First-principles data

Compound  Symmetry  System  Functional  Volume [Å³/atom]
GeSiO4  #65  +2% [100] uniaxial strain  MACE-MPA-0 (machine-learned potential)  9.0